Q: What does r2SCAN give for Ni₄InSb₁₂ in Im3̄?
A: The nearest neighbours (Ni–Sb) is 2.59 Å and the nearest neighbours (In–Sb) is 3.45 Å.

Q: What does r2SCAN+rVV10 give for NiSeCl in Pmmn?
A: The nearest neighbours (Ni–Cl) is 2.26 Å and the nearest neighbours (Ni–Se) is 2.33 Å.

Q: What does r2SCAN+rVV10 give for C₁₁H₁₂O₂S₂ in P2₁?
A: The nearest neighbours (C–H) is 1.08 Å, the nearest neighbours (C–C) is 1.34 Å and the nearest neighbours (O–S) is 1.50 Å.

Task: estimate the r2SCAN+rVV10 result for LiTl2PbBr5 in Cmc21.
Answer: nearest neighbours (Li–Br) 2.46 Å, nearest neighbours (Pb–Br) 2.96 Å and nearest neighbours (Tl–Br) 3.22 Å

Task: estimate the r2SCAN result for Na₃RhTi₂S₆ in C2/m.
Answer: nearest neighbours (Rh–S) 2.40 Å, nearest neighbours (Ti–S) 2.43 Å and nearest neighbours (Na–S) 2.76 Å

Task: estimate the r2SCAN+U+rVV10 result for CuFeCl₅ in P1̄.
Answer: nearest neighbours (Fe–Cl) 2.17 Å and nearest neighbours (Cu–Cl) 2.26 Å

Task: estimate the r2SCAN result for ordered Ba₀.₅Sr₀.₅Mg₅ in Pmmm.
Answer: nearest neighbours (Mg–Mg) 3.07 Å, nearest neighbours (Sr–Mg) 3.58 Å and nearest neighbours (Ba–Mg) 3.65 Å

Q: What does r2SCAN+U give for CaNiRhO₄ in C2/c?
A: The nearest neighbours (Rh–O) is 1.98 Å, the nearest neighbours (Ni–O) is 2.03 Å and the nearest neighbours (Ca–O) is 2.23 Å.

Q: What does r2SCAN+rVV10 give for Rb₂HoPuTe₄ in P2/m?
A: The nearest neighbours (Ho–Te) is 3.08 Å, the nearest neighbours (Pu–Te) is 3.15 Å and the nearest neighbours (Rb–Te) is 3.59 Å.

Q: What does r2SCAN give for FrK2F3 in P-3m1?
A: The nearest neighbours (K–F) is 2.71 Å and the nearest neighbours (Fr–F) is 3.01 Å.

Q: What does r2SCAN+rVV10 give for Hg₃AsI₃ in Pm?
A: The nearest neighbours (Hg–As) is 2.51 Å and the nearest neighbours (Hg–I) is 2.73 Å.

Task: estimate the r2SCAN+rVV10 result for La₆PTe₃S₂ in C2/m.
Answer: nearest neighbours (La–P) 2.93 Å, nearest neighbours (La–S) 2.95 Å and nearest neighbours (La–Te) 3.26 Å

Task: estimate the r2SCAN result for ZnGa7Al4 in P-1.
Answer: nearest neighbours (Zn–Ga) 2.81 Å, nearest neighbours (Ga–Al) 2.82 Å and nearest neighbours (Ga–Ga) 2.82 Å

Q: What does r2SCAN give for CoNiPd3 in P21/m?
A: The nearest neighbours (Co–Ni) is 2.51 Å, the nearest neighbours (Ni–Pd) is 2.53 Å and the nearest neighbours (Co–Pd) is 2.58 Å.

Q: What does r2SCAN+U give for NaCoF₆ in R3̄m?
A: The nearest neighbours (Co–F) is 1.75 Å and the nearest neighbours (Na–F) is 2.62 Å.

Q: What does r2SCAN+rVV10 give for Cs₂UTe₄ in I4/mmm?
A: The nearest neighbours (U–Te) is 2.88 Å and the nearest neighbours (Cs–Te) is 3.84 Å.

Q: What does r2SCAN give for CuMnPtS₄ in Imma?
A: The nearest neighbours (Cu–S) is 2.27 Å, the nearest neighbours (Mn–S) is 2.38 Å and the nearest neighbours (Pt–S) is 2.39 Å.

Task: estimate the r2SCAN+U+rVV10 result for CsYMnBr₆ in P312.
Answer: nearest neighbours (Mn–Br) 2.70 Å, nearest neighbours (Y–Br) 2.79 Å and nearest neighbours (Cs–Br) 3.56 Å

Q: What does r2SCAN+rVV10 give for InGa2AlSe6 in C2/c?
A: The nearest neighbours (Ga–Se) is 2.37 Å, the nearest neighbours (Al–Se) is 2.53 Å and the nearest neighbours (In–Se) is 2.68 Å.

Task: estimate the r2SCAN result for Rh₃Ir₄ in I4/mmm.
Answer: nearest neighbours (Ir–Ir) 2.69 Å, nearest neighbours (Rh–Ir) 2.70 Å and nearest neighbours (Rh–Rh) 2.71 Å

Q: What does r2SCAN give for K₂Re₃S₆ in C2/c?
A: The nearest neighbours (S–S) is 2.13 Å, the nearest neighbours (Re–S) is 2.39 Å and the nearest neighbours (K–S) is 3.07 Å.

Task: estimate the r2SCAN result for HfNi₄Zn₈ in I4/mmm.
Answer: nearest neighbours (Ni–Zn) 2.44 Å and nearest neighbours (Hf–Zn) 2.83 Å

Q: What does r2SCAN give for AgZn3 in Pmm2?
A: The nearest neighbours (Zn–Zn) is 2.69 Å and the nearest neighbours (Ag–Zn) is 2.72 Å.

Q: What does r2SCAN+U give for LuMnF7 in P21/m?
A: The nearest neighbours (Mn–F) is 1.78 Å and the nearest neighbours (Lu–F) is 2.10 Å.